{"formula": "W2Fe3Si", "sg": "P63/mmc", "case": "(10-10) surface, 8.1 Å film", "xc": "MACE-MPA-0 (machine-learned potential)", "surface energy [J/m²]": 3.08}
{"formula": "FePSe(001) surface", "sg": "P21/c", "case": "5.3 Å thin film", "xc": "r²SCAN", "calculated band gap [eV]": 0.00}